Task: estimate the r2SCAN+rVV10 result for the band of the antisymmetric deformation of CH3 bonded to Al (mixed with the antisymmetric deformation of CH3 bonded to Al and Mo; 2 modes per cell) at the reacting site after the step AlMe3 → AlMe2* + Me* on bare molybdenum (110) substrate (slab model with a cell area of 1.1 nm²) (remark: such values missed their lab check in r2SCAN+rVV10; the product may have lower forms).
Answer: harmonic frequency ω of the band's lowest-frequency mode 1427 cm^-1 and ω_harm (highest mode of the band) 1433 cm^-1

Q: What does DFT (r2SCAN) give for an O atom (bonded to 1 Ga and 3 Zn at 1.91 to 2.17 Å) in amorphous oxide of Ga and Zn in the atomic ratio 1:1 (quenched structure 8, no defects) (remark: such values missed their lab check; a learned potential made the glass)?
A: The C_Q (e²qQ/h) of ¹⁷O is -2.87 MHz and the asymmetry parameter η of the electric field gradient tensor is 0.69.